DFT results

r2SCAN+rVV10 predicts that the (110) Ag₃Se₄Si surface in No. 121 (terminated by Se over 2 Ag) has a work function Φ of 5.84 eV. r2SCAN meta-GGA predicts that the (100) surface of Sc4ZrO in C2/c (ending in Sc over Zr) has a work function Φ of 3.33 eV. r2SCAN meta-GGA gives the (201̄) S₅Sc₅Si surface in No. 12 (terminated by Sc₂S₃ over Sc₃SiS₂) a work function Φ of 3.71 eV. r2SCAN meta-GGA gives the (110) surface of Th2Ga in I4/mcm (ending in 2 Th over Th) a work function Φ of 2.78 eV. r2SCAN meta-GGA gives the (110) InPd₂Y₂ surface in No. 127 (terminated by a half-occupied layer of Y over 2 In) a work function Φ of 3.81 eV. r2SCAN meta-GGA gives the (010) RhZr surface in No. 63 (terminated by Zr over Rh) a work function Φ of 3.77 eV. r2SCAN meta-GGA predicts that the (001) BaCaSn₃ surface in No. 64 (terminated by BaSn over 2 Sn) has a work function Φ of 3.66 eV. r2SCAN meta-GGA predicts that the (001) surface of YFe2Ge2 in I4/mmm (ending in Ge over 2 Fe) has a work function Φ of 4.59 eV. r2SCAN meta-GGA predicts that the (011) surface of CuRhSnS4 in Imma (ending in Sn over Cu) has a work function Φ of 4.39 eV. r2SCAN meta-GGA predicts that the (213̄0) B₈Nb₇Ru₆ surface in No. 175 (terminated by Nb (out of Nb₃B₂) over Ru, a half-occupied layer of Nb₄B₄, B, Ru, Ru, Nb₂B₂ (out of Nb₃B₂) and Ru) has a work function Φ of 3.99 eV. r2SCAN meta-GGA predicts that the (001) Al₂B₂CoMn₂ surface in No. 65 (terminated by Mn₂Co over Al₂B₂) has a work function Φ of 4.00 eV. r2SCAN meta-GGA predicts that the (101̄1) Mg₁₅Si surface in No. 187 (terminated by Mg₃Si over 4 Mg) has a work function Φ of 3.74 eV. r2SCAN meta-GGA predicts that the (211) surface of RhAs3 in Im-3 (ending in As over half a plane of Rh and As) has a work function Φ of 4.83 eV. r2SCAN meta-GGA predicts that the (111) C15 Fe₂Lu surface in No. 227 (terminated by Lu over 3 Fe) has a work function Φ of 2.68 eV. r2SCAN meta-GGA gives the (101̄1) NSY₂ surface in No. 166 (terminated by a half-occupied layer of Y over N) a work function Φ of 2.61 eV. r2SCAN meta-GGA gives the (101̄1) hexagonal chromium disilicide surface (terminated by a half-occupied layer of Si over Si) a work function Φ of 4.65 eV. As measured, CrSi2 (P6222) has a work function of 3.7 eV.